Simulation summary

Calculations on a (001) slab of Sr2Ni4InSb3 [P-4m2, tetragonal] (top layer Sr, then Sb and, on the other side, top layer Ni, then InSb) with r2SCAN meta-GGA yield a mean surface energy of 1.06 J/m² and a mean tensile surface stress averaged over directions of -0.5 N/m.
With r2SCAN with HSE06 band edges, we obtain for H(i) in ordered Ba0.75Sr0.25O [Cmmm, orthorhombic] a transition level above valence band (+1/-1) of 2.68 eV and a transition level below conduction band (+1/-1) of 0.72 eV.
With r2SCAN with HSE06 band edges, we obtain for Vac(Mg) in ordered Mg0.75Hg0.25S [P-43m, cubic] (remark: further charges may be stable) a zero phonon line (electron capture at charge -1) of 1.18 eV, a relaxation energy (electron capture at charge -1) of 0.70 eV, a mean phonon energy (electron capture at charge -1) of 27 meV, a lower bound on the Huang Rhys factor (electron capture at charge -1) of 25.5, a classical barrier to nonradiative capture (electron capture at charge -1) of 0.09 eV and an emission peak if radiative (electron capture at charge -1) of 0.49 eV.
With r2SCAN meta-GGA, we obtain for a neutral O vacancy in Pb2ZrTiO6 [I4mm] (site 8c at 0.24 0.24 0.68, O-rich) a unrelaxed formation energy of 5.59 eV and a change of net moment of 0.0 μB.
Calculations on a random alloy of CuAl0.875In0.125Se2 [I-42d] with HSE06 hybrid DFT yield a calculated band gap of 1.99 eV.
With r2SCAN meta-GGA, we obtain for chalcopyrite ZnSnP2 [I-42d] an energy above hull of 0.0 meV/atom, a cohesive energy of 3.15 eV/atom, a density of 4.52 g/cm³ and a formation energy with spin-orbit coupling of -0.273 eV/atom. In the lab, ZnSnP2 (I-42d) shows a density of 4.53 g/cm³ (chalcopyrite, from lattice constants) and a formation enthalpy of -86.6 kJ/mol.
Calculations on K vacancy (Vac(K)) diffusion in KBr (rock-salt, charge state -1) with r2SCAN meta-GGA yield a migration barrier (one hop, over the shortest distance, 4.67 Å) of 0.64 eV.
Calculations on Br(i) in SrThBr6 [Pmma, orthorhombic] with r2SCAN+rVV10 with HSE06 band edges yield a unpaired electrons (charge +1) of 0.00, a unpaired electrons (charge 0) of 1 and a unpaired electrons (charge -1) of 0.00.
With DD-RSH-CAM, we obtain for La(Ca) in Ca2Pt3O8 [R-3m, rhombohedral] (remark: further charges may be stable) a transition level above valence band (+1/0) of 2.75 eV and a transition level below conduction band (+1/0) of 1.42 eV.
Calculations on P(Si) in Sr2GaSiP [P21/m, monoclinic] (Δμ at the growth limit of lowest defect ΔHf) with r2SCAN+rVV10 with HSE06 band edges (remark: further charges may be stable) yield a formation energy with Fermi level in mid gap of 0.41 eV.
Calculations on the Na(Ca)-Vac(Ca) complex in α-CaF2 with PBE0 (remark: the host may rearrange around Na_Ca–v_Ca(0); the host may rearrange around Na_Ca–v_Ca(-1)) yield a transition level above valence band (0/-1) of 1.83 eV.
With r2SCAN+U, we obtain for a (001) slab of CoAl4B2O10 [P21/c, monoclinic] (top layer O, then O and Al) a moment within spheres of topmost atoms (Co) of 2.56 μB.
Calculations on a (110) slab of RbCuPdF5 [Imma, orthorhombic] (top layer RbF, then 2 F and, on the other side, top layer 2 F, then CuPd) with r2SCAN meta-GGA yield a mean surface energy of 0.42 J/m² and a mean tensile surface stress averaged over directions of 0.1 N/m.
Calculations on Li hopping between interstitial positions in AlN (wurtzite, charge state +1) with RPA+ on HSE06's orbitals (remark: this method missed its lab check) yield a migration barrier (along [0 0 1]) of 1.45 eV.
Calculations on Cu(V) in sulvanite Cu3VS4 [P-43m, cubic] with HSE06 hybrid DFT yield a transition level above valence band (0/-1) of 0.61 eV, a transition level below conduction band (0/-1) of 1.42 eV, a transition level above valence band (-1/-2) of 1.86 eV and a transition level below conduction band (-1/-2) of 0.17 eV.
Calculations on the (10-11) surface of Ca3RuO6 [R-3] (ending in CaO over O) with r2SCAN meta-GGA yield a work function of 4.32 eV.